Simulation summary

Calculations on Pb2DyTaO6 [P21/c] with HSE (remark: 4f levels left out) yield a calculated band gap of 3.94 eV.
Calculations on Nb2Pb2Te [P4/nmm] with r2SCAN+rVV10 yield a net magnetic moment of 0.00 μB per atom.
Calculations on Ca3Zr2Ta2O12 [P-1] with r2SCAN, of the electrons alone, at long wavelengths yield a birefringence of 0.055 and a refractive index of 2.112.
With r2SCAN+rVV10, we obtain for BaZnGeO4 [P63] a calculated band gap of 3.62 eV.
With r2SCAN+DMFT at 600 K, paramagnetic, with an assumed rate for phonons, we obtain for NiInO3 [P63/mmc] (double counting: following, bands: r2scan, kelvin: 600) (remark: with mostly assumed scattering) a resistivity at 600 K by DMFT of 198 μΩ cm.
With anisotropic Eliashberg theory in r2SCAN, we obtain for NbGaAl4 [P6322] (spin-orbit: if heavy) a superconducting temperature by anisotropic Eliashberg theory in r2SCAN, with any correction for spin-orbit coupling of 18.0 K.
Calculations on Ag2TeCl6 [P-31m] with HSE yield a calculated least direct gap of 2.48 eV and a calculated band gap with spin-orbit coupling of 2.03 eV.
Calculations on InS [Cmce] with DD-RSH-CAM with spin-orbit coupling yield a calculated band gap of 1.19 eV. As measured, InS (β, orthorhombic, Pnnm) has a band gap of 2.07 eV (indirect).
Calculations on NaCuSi(101) surface [Pnma] with r²SCAN yield a work function of 2.27 eV.
Calculations on ScZrC2 [R-3m] with r²SCAN yield a shear modulus of 121 GPa and a Young's modulus of 299 GPa.
Calculations on Sc3S4 [C2/m] with r²SCAN yield a spin polarisation of the current, negative for the minority spin of 0.00 %, a lowest plasma frequency of any direction of 2.73 eV, a highest plasma frequency of any direction of 3.63 eV, a resistivity times mean free path of 25.6 10⁻¹⁶ Ω m², a resistivity times mean free path, along the best axis of 18.6 10⁻¹⁶ Ω m² and a resistivity times mean free path, along the worst axis of 33.2 10⁻¹⁶ Ω m².
With r²SCAN, we obtain for RaBr2 [Fm-3m] a formation energy of -2.50 eV per atom.
Calculations on Tl2O [P-3m1] with r²SCAN yield a bulk modulus of 21 GPa.
With r²SCAN, we obtain for Y2Hf2O7 pyrochlore an electronic permittivity by r2SCAN of 4.20.
With r²SCAN, we obtain for Mo5Si2As [I4/mcm] a net magnetic moment of 0.00 μB per atom.
Calculations on CsNbO2F2 [Amm2] with r²SCAN yield a formation energy of -3.11 eV per atom.